First-principles data

Compound	Case	Functional	Remark	Result
amorphous In-Zn oxide (In:Zn = 1:1)	Zn atom (bonded to 4 O; 2.80 Å from the defect) at interstitial H (charge -1; as a hydroxyl; nearest metals Zn at 2.5 Å, In at 2.6 Å, In at 2.7 Å, Zn at 2.8 Å and In at 2.8 Å)	HSE06 on r²SCAN geometries	such values missed their lab check; a learned potential made the glass; it may ionize in a larger cell; metals trap two of the electrons, and in HSE06 such forms are almost never as stable as charge +1; includes a lasting rearrangement of the glass	C_Q(⁶⁷Zn) 31.2 MHz
the reaction Ir(EtCp)(cod)* → Ir(cod)* + (EtCp)* on Ir(111) precovered with 1.2 (EtCp) per nm²	1.61 nm² cell, cod: 1,5-cyclooctadiene	harmonic transition-state theory on rev-vdW-DF2	this method missed its lab check on clean surfaces' barriers; the barrier may be too high, as the path starts above the reactants' lowest state; the saddle is mainly another motion than the bond's breaking; may be too fast, as any rise to the separated fragments isn't counted	lg(k_fwd/s⁻¹) at 200 °C -0.6; lg(k_fwd/s⁻¹) at 300 °C 1.7; lg(k_fwd/s⁻¹) at 400 °C 3.4